Compound & Symmetry & Case & Method & Remark & Result \\
\hline
ordered CaSn0.5Ge0.5N2 & I-4 & - & PBEsol & - & D_calc 4.77 g/cm3; decomposition energy (negative if stable) 44 meV atom⁻¹ \\
IrPt3Si2 & Pmmm & (100) surface & r²SCAN & - & electron work function 5.1 eV \\
Cs2Zn3S4 & Ibam & - & r²SCAN & - & volume per atom 26 Å3/atom \\
Er2TeSe2 & Immm & - & r2SCAN+rVV10 & 4f moments left out & magnetic moment 0.0 μB per atom \\